DFT results

indium monophosphide, substitutional Cd on the In site, charge -1, atom: P with 3 In at 2.53 Å and 1 Cd at 2.55 Å, 2.5 Å from the defect by r2SCAN ΔSCF (remark: such values missed their lab check, which had only other elements; one k-point can split like atoms by about 0.3 eV) => P 2p XPS chemical shift relative to the defect-free host -0.50 eV, initial-state contribution to the P 2p core-level shift relative to the perfect crystal -0.52 eV, final-state contribution to the P 2p core-level shift relative to the perfect crystal 0.02 eV